Simulation summary

Formula	Space group	System	Theory	Remark	Result
CdAl₂O₄	#11	+2% biaxial strain in the (001) plane	PBEsol	-	hole effective mass (harmonic mean over directions) 1.986 m₀; strain-induced change in total energy 4.252 meV atom⁻¹; average in-plane stress (tensile positive) 4.405 GPa
C₆H₄BrNO₃	#14	at 3 GPa	r²SCAN+rVV10	doubtful	hole effective mass (harmonic mean over directions) 1.212 m₀
Na2Ta2Se3S	P3m1	+2% biaxial strain in the (0001) plane	MGGAC	-	hole effective mass (harmonic mean over directions) 0.607 m₀
ordered K₃OCl₀.₅Br₀.₅	#65	-	PBEsol	-	hole effective mass (harmonic mean over directions) 1.312 m₀
Ba₅BiSbO₂	#8	-	r2SCAN	doubtful	hole effective mass (harmonic mean over directions) 1.410 m₀
C₆H₁₂N₂PdS₄	#2	at 6 GPa	EV93	-	hole effective mass (harmonic mean over directions) 2.233 m₀
FeSCl₇	#1	-	LDA	-	hole effective mass (harmonic mean over directions) 2.879 m₀; maximum atom-resolved spin moment 3.601 μ_B
CAl₄Br₆O	#160	-	mBEEF	-	hole effective mass (harmonic mean over directions) 1.276 m₀
MgTiN2	I-42d	-	PBEsol	doubtful	hole effective mass (harmonic mean over directions) 2.116 m₀
C6H14Se5	C2	at 3 GPa	HSE06+D3	doubtful	hole effective mass (harmonic mean over directions) 1.306 m₀
CCl₃F₃Pb	#12	-	LDA	doubtful	hole effective mass (harmonic mean over directions) 3.784 m₀
AlGaSe₃	#25	-	r2SCAN	-	hole effective mass (harmonic mean over directions) 0.832 m₀
C₉H₈BrNO	#2	-	LDA	-	hole effective mass (harmonic mean over directions) 3.443 m₀
ordered BaZr₀.₇₅Ti₀.₂₅O₃	#123	at 6 GPa	r²SCAN+rVV10	doubtful	hole effective mass (harmonic mean over directions) 1.427 m₀
HfTeHI	#160	+6.75% shear strain between [1-100] and [0001]	rVV10	-	hole effective mass (harmonic mean over directions) 0.607 m₀; strain-induced change in total energy 4.011 meV atom⁻¹; σ_shear 0.877 GPa
Ag₅InF₈	#12	-	PBEsol	doubtful: the gap is so narrow that the bands may be inverted	hole effective mass (harmonic mean over directions) 5.195 m₀
Ca2CoO3Br	P4/nmm	-	r2SCAN	-	hole effective mass (harmonic mean over directions) 4.916 m₀
CuHg₂AlTe₄	#31	-	EV93	-	hole effective mass (harmonic mean over directions) 0.176 m₀; median of the energy distribution of optical transitions 3.376 eV
ordered SrSe₀.₂₅Te₀.₇₅	#65	-2.4% uniaxial strain along [100]	GLLB-SC	-	hole effective mass (harmonic mean over directions) 0.465 m₀
thortveitite-type In₂Si₂O₇	-	-4.5% biaxial strain in the (010) plane, other dimensions held	HSE06	doubtful	hole effective mass (harmonic mean over directions) 1.502 m₀
ordered Ga₀.₁₂₅Al₀.₈₇₅P₀.₂₅As₀.₇₅	#6	+2% biaxial strain in the (100) plane, other dimensions held	PBEsol	-	hole effective mass (harmonic mean over directions) 0.236 m₀; strain-induced change in total energy 9.301 meV atom⁻¹; average in-plane stress (tensile positive) 3.258 GPa
ordered Mg₀.₈Zn₀.₂Se₀.₂Te₀.₈	#8	+1.5% biaxial strain in the (001) plane	r2SCAN	doubtful	hole effective mass (harmonic mean over directions) 0.453 m₀
TlLuTe₂	#194	-	BEEF-vdW	-	hole effective mass (harmonic mean over directions) 0.248 m₀
Sc₂In₂P₃F₃	#5	+1.5% uniaxial strain along [010]	r2SCAN	-	hole effective mass (harmonic mean over directions) 1.311 m₀; strain-induced change in total energy 0.611 meV atom⁻¹; σ (uniaxial, tension positive) 0.691 GPa